Calculated properties

transition-state theory on optB88-vdW//r2SCAN+rVV10 predicts that MoCl5 adsorbed on a full inhibitor layer of pinacolborane (bound by HBpin → BC6H12O2* + ½ H2; 2.7 per nm²), less one molecule per cell, on bare (110) face of tungsten (1.48 nm² cell, gas at 10 Pa) (remark: not checked against measurements; with estimated vibrations) has a common logarithm of the fraction of sites occupied by the intact molecule at equilibrium at 400 °C, disregarding reactions of 0.0.
r2SCAN+rVV10 predicts that the reaction O-[C4H12NSi]* + Hf(NO3)4 → O-Hf(NO3)3* + [C4H12NSi]NO3 at a full inhibitor layer of bis(dimethylamino)dimethylsilane (bound by SiMe2(NMe2)2 + H* → SiC4H12N* + C2H7N; 1.7 per nm²) on amorphous HfO2 with 6.7 OH per nm² (1.19 nm² cell) (remark: an unconfirmed saddle; one patch of a glass that a learned potential made) has a net Bader charge of the reacting Si atom at the TS of 2.97 e and a net Bader charge of the reacting Hf atom at the TS of 2.69 e.
optB88-vdW//r2SCAN+rVV10 predicts that the reaction Ru(chd)(CO)3 → Ru(chd)(CO)2* + CO (Ru(chd)(CO)3 = tricarbonyl(1,3-cyclohexadiene)ruthenium) on a-WO3 surface (4.1 OH nm⁻²) representing the native oxide of tungsten (1.46 nm² cell) (remark: not checked against measurements; one patch of a glass that a learned potential made) has a reaction energy before product desorption, relative to the separated reactants of 0.23 eV, a reaction energy from the separated reactants to the separated products of 0.54 eV and an energy of desorption of the volatile product of 0.31 eV.
transition-state theory on optB88-vdW//r2SCAN+rVV10 gives HfCl4 adsorbed on a full inhibitor layer of (dimethylamino)trimethylsilane (bound by SiMe3(NMe2) → SiC3H9* + C2H6N*; 1.1 per nm²), less one molecule per cell, on Ru(0001) with a (2×2) overlayer of 0.25 ML O in hcp hollow sites (1.76 nm² cell, gas at 10 Pa) (remark: not checked against measurements; with estimated vibrations) a common logarithm of the fraction of sites occupied by the intact molecule at equilibrium at 250 °C, disregarding reactions of 0.0.
rev-vdW-DF2//r2SCAN+rVV10 predicts that the reaction Mo(CO)6 → Mo(CO)5* + CO* at a full inhibitor layer of benzenethiol (bound by PhSH → C6H5S* + ½ H2; 2.8 per nm²), less one molecule per cell, on TiN(100) (clean surface) (1.78 nm² cell) (remark: not checked against measurements; its electronic state is in doubt; the inhibitors move aside, over an unknown barrier) has an ETS − EIS, with the adsorbed state as initial state (IS) of 1.02 eV.
transition-state theory on r2SCAN+rVV10 predicts that isopropoxodimethylaluminium adsorbed on disordered RuO2 layer on Ru(0001), with 3.8 OH per nm² (a model of ruthenium's native oxide) (1.57 nm² cell) (remark: not checked against measurements; a lower, reacted state exists; one patch of a glass that a learned potential made; the adsorbed molecule has a nearly broken bond; the reference surface relaxed to a lower form) has an Arrhenius parameter Ea of molecular desorption at 250 °C of 2.87 eV, a log10(ν_des / s⁻¹) for desorption of the intact molecule at 250 °C of 21.0, a lg(k_des/s⁻¹), molecular desorption, T = 150 °C of -13.2, a lg(k_des/s⁻¹), molecular desorption, T = 250 °C of -6.6, a lg(k_des/s⁻¹), molecular desorption, T = 350 °C of -2.2 and a lg(k_des/s⁻¹), molecular desorption, T = 450 °C of 1.0.
rev-vdW-DF2//r2SCAN+rVV10 predicts that the reaction Hf(OiPr)4 → C12H27HfO4* + H* (by C-H scission, with the H going to the surface's N; Hf(OiPr)4 = tetraisopropoxohafnium) on distorted cubic TaN(100), bare (1.54 nm² cell) (remark: r2SCAN+rVV10 missed its lab check on barriers; a structure isn't fully relaxed; its electronic state is in doubt; the ideal slab's distortion is peculiar to this cell) has an ETS − EIS, with the adsorbed state as initial state (IS) of 1.34 eV and a transition-state level, with the zero of energy at the separated reactants of -2.74 eV.
r2SCAN+rVV10 gives the reaction Ru(dmbd)(CO)3 → Ru(dmbd)(CO)2* + CO (Ru(dmbd)(CO)3 = tricarbonyl(2,3-dimethylbutadiene)ruthenium) on Cl/NH-terminated β-Si3N4(0001) (6.0 Cl nm⁻², 6.0 NH nm⁻²) (1.50 nm² cell) a Ru–Cl separation at the saddle point for the bond that forms of 3.07 angstrom, a dTS(Ru–C) of the bond cleaved in the reaction of 2.83 angstrom, a lower bound on the imaginary frequency along the reaction coordinate at the transition state of 74 1/cm and a ZPE correction to ETS (reference: separated reactants) of -0.05 eV.